First-principles data

When TaTiPtAl3 intermetallic (P6_3mc) is calculated with HSE06, the theoretical band-gap energy is 0.00 eV. When TiW2NiSi4 (Pm) is calculated with r2SCAN, the theoretical band-gap energy is 0.00 eV. When ordered CdSe0.5Te0.5 (P-4m2) is calculated with r2SCAN+SOC, the theoretical band-gap energy is 0.70 eV. When Nb4Li3 intermetallic (P6/mmm) is calculated with LDA, the theoretical band-gap energy is 0.00 eV. When ZnS (zinc sulfide) (P3m1) ((11-20) in-plane biaxial strain of -2.4%) is calculated with r2SCAN, the theoretical band-gap energy is 2.76 eV. Experiment gives unstrained ZnS (sphalerite, F-43m) a band gap of 3.7 eV (0 K). We ran HSE06 on CaPdGa intermetallic (P2_1/c) ((100) in-plane biaxial strain of +3%, no out-of-plane cell relaxation) and found that its theoretical band-gap energy is 0.00 eV. When K2MnSe2 (potassium manganese selenide) (Ibam) is calculated with r2SCANh (remark: not the ground state), the theoretical band-gap energy is 2.63 eV. We ran SG4 on HgZn2Te3 (Imm2) and found that its theoretical band-gap energy is 0.49 eV. When Mn3FeZn2Al2 intermetallic (Fmmm) is calculated with HSE06, the theoretical band-gap energy is 0.00 eV. When Ba2WTiO6 (barium tungsten titanium oxide) (Fm-3m) is calculated with TM, the theoretical band-gap energy is 0.00 eV. When Hf2IrSi2 (hafnium iridium silicide) (P4/mbm) (+1.5% shear, axes [100] and [001]) is calculated with PBEsol, the theoretical band-gap energy is 0.00 eV. When NbCo4Ti5 (P4/mmm) (at 6 GPa) is calculated with r2SCAN, the theoretical band-gap energy is 0.00 eV. We ran r2SCAN+rVV10 on Pt2S2SeTe (P1) (ordered Cm structure with 54% unlike-atom pairs) and found that its theoretical band-gap energy is 0.00 eV. We ran AM05 on SeSn3Te2 (I4/mmm) and found that its theoretical band-gap energy is 0.00 eV. We ran HSE06 on Mg4O8SiSn (P3m1) (uniaxially strained by -1% along [1-100]) and found that its theoretical band-gap energy is 4.80 eV. We ran GLLB-SC on Rb3KZn2Pb2 (Pm) (-0.75% biaxial strain in the (001) plane) and found that its theoretical band-gap energy is 1.08 eV.